When trigonal InGaAlSb3 (No. 156) is calculated with PBEsol, the E_form is -0.08 eV/atom.
When tetragonal CsNaAu2 (No. 123) is calculated with PBEsol+D3(BJ) (remark: doubtful: it includes the strain energy of another functional's geometry), the E_form is -0.06 eV/atom.
We ran MACE-MPA-0 (machine-learned potential) on orthorhombic Ti4Cr4CN7 (No. 38) and found that its E_form is -1.00 eV/atom.
We ran PBE on MnNiP2 (P-3m1) and found that its E_form is -0.48 eV/atom.
We ran PBE on Ta2NbP3 (Pmc21) and found that its E_form is -0.51 eV/atom.
We ran revPBE on hexagonal CaBe3O4 (No. 190) and found that its E_form is -2.59 eV/atom.
We ran PET-OMat-S (machine-learned potential) on tetragonal Ta3V3N4 (No. 99) and found that its E_form is -0.94 eV/atom.
When hexagonal SiSn (No. 186) is calculated with PBE, the E_form is 0.16 eV/atom.
We ran MACE-MPA-0 (machine-learned potential) on tetragonal FeCoB2 (No. 119) and found that its E_form is -0.36 eV/atom.
When triclinic TaNbW2S8 (No. 1) is calculated with r2SCAN (remark: doubtful: it includes the strain energy of another functional's geometry), the E_form is -1.06 eV/atom.
When monoclinic Y2GeHfO7 (No. 8) is calculated with r2SCAN, the E_form is -3.29 eV/atom.
We ran RPBE on rhombohedral Hf2Y (No. 166) (remark: doubtful: it includes the strain energy of another functional's geometry) and found that its E_form is 0.17 eV/atom.